First-principles data

compound, space group, functional, colour parameter L*, color coordinate a*, CIELAB yellow-blue coordinate b*, chroma in the CIE L*a*b* colour space
GaPtPd3, No. 62, DFT (r2SCAN), 83, 0.00, 5, 5
ZrPdAl2, Cmcm, DFT (r2SCAN), 78, 1, 5, 5
SnInRh2, No. 139, DFT (r2SCAN), 76, -2, -1, 2
Sn, I41/amd, DFT (r2SCAN), 94, 1, -2, 2
AlVTi2, No. 63, DFT (r2SCAN), 78, 2, -1, 2
AlNi2Ba, No. 59, DFT (r2SCAN), 78, -2, 1, 2
IrNiBa2, No. 160, r2SCAN+rVV10, 71, 3, -3, 4
ZnCo2Ta2, No. 127, DFT (r2SCAN), 78, 1, -2, 2
IrZr10Sb5, No. 97, DFT (r2SCAN), 74, 5, 7, 8
Pd8ZrMg2, No. 12, DFT (r2SCAN), 80, 1, -1, 2
IrNi3La2Si4, No. 99, DFT (r2SCAN), 74, -1, 8, 8
CuZr2Si2, No. 12, DFT (r2SCAN), 75, 0.00, 3, 3
Ga5Cu6Hf3, No. 71, DFT (r2SCAN), 76, -1, 6, 7
GaAuV6, No. 200, DFT (r2SCAN), 82, -1, 2, 2
VErB4, No. 55, DFT (r2SCAN), 74, -1, 1, 1
Sc2AsS, No. 194, DFT (r2SCAN), 60, -1, 0.00, 1